formula & symmetry & case & theory & lattice constant a [Å] & lattice constant b [Å] & lattice constant c [Å] & mean distance from the doped site to its 6 nearest neighbours [Å] & change in volume per atom [%] \\
\hline
Ag1 Ca1 S3 Y1 & C2/m & As_S center (next to 4 Ag and 2 Y), on 1 of 18 sublattice sites & r2SCAN & 17.38 & 3.868 & 8.159 & 2.653 & 0.538 \\